Calculated properties

monoclinic ordered BiSeI$_{0.5}$Cl$_{0.5}$ (space group Cm, #8); rev-vdW-DF2 (remark: doubtful: it includes the strain energy of another functional's geometry); enthalpy of mixing ΔH$_{mix}$ from the P63mc end members BiSeI and BiSeCl: 7.311 meV per atom